{"formula": "the reaction CH2NH2* → CH2* + NH2* on Si-terminated NiSi2(111)", "xc": "RPBE//rev-vdW-DF2", "remark": "not checked against measurements", "reaction energy for separately adsorbed reactants and products [eV]": -0.14}
{"formula": "Ir(CH₃NC(CH₃)NCH₂)* → Ir* + CH₃NC(CH₃)NCH₂* over the Al/Ir-terminated IrAl (110) surface", "xc": "RPBE//rev-vdW-DF2", "remark": "the barrier may be too low, as DFT didn't follow the whole path", "activation energy (E_a) relative to the adsorbed reactant state [eV]": 1.07}
{"formula": "amorphous In-Ga-Zn-O (In:Ga:Zn = 1:3:2)", "case": "Zn atom (bonded to 4 O; 3.99 Å from the defect) at interstitial H (charge -1; as a hydroxyl; nearest metals Ga at 2.4 Å, Ga at 2.5 Å, Zn at 2.6 Å, Zn at 2.7 Å and In at 2.8 Å)", "xc": "DFT (r2SCAN)", "remark": "not checked against measurements; a learned potential made the glass; metals trap two of the electrons, and in HSE06 such forms are almost never as stable as charge +1; without the cell's charged background, about 0.2 eV higher per unit of positive charge; with the core hole its sign may differ", "initial-state Zn 1s core-level shift (CLS) from the mean Zn binding energy in the defect-free film [eV]": -0.14, "initial-state chemical shift of the Zn 1s XPS binding energy from the same atom's defect-free value [eV]": -0.11}
{"formula": "clean (100) surface of Si₀.₅Ge₀.₅ with a p(2×2) arrangement of buckled dimers", "case": "recoil ejection of Ge from the surface, kick 50° from the outward normal at a random open azimuth to the Ge atom, which has 2 Ge-Ge and 1 Ge-Si bonds to the surface and is outermost, 1.22 nm² cell at 0 K, one trajectory after a recoil of 11.74 eV", "xc": "r2SCAN molecular dynamics", "local magnetic moment in the atomic spheres of the Ge at 14.46 fs [μ_B]": 0.00, "local magnetic moment in the atomic spheres of the Ge at 30.63 fs [μ_B]": 0.00, "local magnetic moment in the atomic spheres of the Ge at 50.62 fs [μ_B]": 0.57, "local magnetic moment in the atomic spheres of the Ge at 71.95 fs [μ_B]": 0.67, "local magnetic moment in the atomic spheres of the Ge at 96.1 fs [μ_B]": 0.69, "local magnetic moment in the atomic spheres of the Ge at 122.44 fs [μ_B]": 0.67}
{"formula": "polar orthorhombic (Pca21) Hf₀.₅Zr₀.₅O₂ with Ti on 6.25% of the cation sites", "case": "film orientation (001), biaxial strain -2%, one Hf₁₅Zr₁₅Ti₂O₆₄ SQS, switching path: uniform, polar ↔ spacer layer swap", "xc": "r2SCAN+rVV10", "remark": "this method missed its lab check; real films switch at far lower fields", "E_c,int from the path's maximum slope, forward direction [MV/cm]": 16.0, "intrinsic E_c from the steepest slope of the path (backward) [MV/cm]": 16.1}
{"formula": "a vacancy of Ti in amorphous TiB2", "case": "mean over sites", "xc": "PBEsol on r2SCAN geometries", "remark": "not checked against measurements; a learned potential made the glass; sites were chosen for an easy hop of the host's atom", "energy barrier for a neighboring Ti atom to hop into the vacancy [eV]": 1.73}
{"formula": "an O vacancy with added 2 F near the interface of amorphous Al2O3 on amorphous InGaZn4O7", "case": "1.9 Å into the amorphous Al2O3 from interface 1", "xc": "hybrid DFT (HSE06)", "remark": "one site in one model", "total spin magnetization in charge state 0 [μ_B]": 0.00}
{"formula": "hcp zinc metal", "case": "geometry optimized at the r²SCAN level", "xc": "hybrid DFT (HSE06)", "G/A (ballistic) across (0001) [×10¹⁵ S/m²]": 0.847, "G/A (ballistic) across (101̄0) [×10¹⁵ S/m²]": 0.704, "G/A (ballistic) across (112̄0) [×10¹⁵ S/m²]": 0.751, "G/A (ballistic) across (101̄1) [×10¹⁵ S/m²]": 0.763}
{"formula": "amorphous InGaZnO4 of low density (5.53 g/cm³)", "case": "O atom (of a hydroxyl; neighbours Ga at 1.94 Å (which has 5 O), In at 2.22 Å (6 O), In at 2.53 Å (6 O); H at 0.999 Å; 1.0 Å from the defect) at interstitial H (charge -1; as a hydroxyl; nearest metals In at 2.5 Å, Ga at 2.6 Å, In at 2.8 Å, In at 2.8 Å and Zn at 2.9 Å)", "xc": "DFT (r2SCAN)", "remark": "not checked against measurements; a learned potential made the glass; it may ionize in a larger cell; metals trap two of the electrons, and in HSE06 such forms are almost never as stable as charge +1; without the cell's charged background, about 0.2 eV higher per unit of positive charge; with the core hole its sign may differ", "initial-state O 1s core-level shift (CLS) from the mean O binding energy in the defect-free film [eV]": 1.07, "initial-state chemical shift of the O 1s XPS binding energy from the same atom's defect-free value [eV]": 1.37}
{"formula": "tetragonal (P42/nmc) Hf0.5Zr0.5O2 with S on 6.25% of the anion sites", "case": "cell and ions relaxed to zero stress, single Hf₁₆Zr₁₆O₆₀S₄ SQS cell", "xc": "r2SCAN+rVV10", "remark": "not checked against measurements; the tetragonal cell is distorted, and is tetragonal only on average", "computed bandgap (counting any defect levels) [eV]": 2.75}
{"formula": "aqueous cleavage of the Hf-N bond of Hf(NH2)3-NHHf(NH2)3 (a cluster model of a nitrogen-rich nitride of Hf) by acid hydrolysis with H3O⁺", "case": "microsolvated by 3 additional H2O, c(etchant) = 1 mol/L, bond hydrolysis", "xc": "ωB97M-V/SMD//B3LYP-D4", "remark": "this method missed its lab check; the change with temperature is unreliable; the metal has fewer neighbors than in many solids, so may react far more easily than its film; the metal may hold too few waters; ωB97M-V's barriers on metals are below measured ones; forms with a further bridge, which can be much lower, were left out", "activation free energy at 80 °C (largest rise from the reactants or any earlier minimum) [kJ/mol]": 34.7, "log10 of the pseudo-first-order Eyring rate constant per bond in s⁻¹ at 80 °C and 1 mol/L etchant": 7.7, "activation free energy at 160 °C (largest rise from the reactants or any earlier minimum) [kJ/mol]": 33.2, "log10 of the pseudo-first-order Eyring rate constant per bond in s⁻¹ at 160 °C and 1 mol/L etchant": 9.0}
{"formula": "the gas-phase dissociative electron attachment e⁻ + Ge(OH) → Ge + OH⁻", "xc": "B2GP-PLYP-D3(BJ)//ωB97X-D3(BJ)", "remark": "not checked against measurements; an atom's spin-orbit lowering may be too small", "thermochemical reaction threshold ΔE(0 K) [eV]": 2.49}